Computed values

Q: What does r²SCAN+rVV10 give for Fdd2 Au2O3(010) on Fd-3m La2Zr2O7(110)?
A: The W<sub>sep</sub> is 1.69 J/m2, the shortest interatomic distance across the interface is 1.96 Å and the interfacial dipole energy is 1.21 eV.

Task: estimate the r²SCAN+rVV10 result for the tetragonal Zr<sub>9</sub>S<sub>2</sub> (101)/trigonal SiO<sub>2</sub> (10-10) interface.
Answer: shortest interatomic distance across the interface 2.14 Å and interfacial dipole energy -3.14 eV